Simulation summary

| formula | space group | case | method | surface energy per unit area [J/m2] |
|---|---|---|---|---|
| MnGaN2 | I-42d | (213) facet | DFT-r2SCAN | 1.56 |
| V3Mn3C | Fd-3m | (100) facet | DFT-PBEsol | 3.61 |
| gurimite (barium orthovanadate) | - | (01-15) facet | DFT-r2SCAN | 0.64 |
| Cs2AgRhCl6 | Fm-3m | (111) facet | DFT-r2SCAN | 0.23 |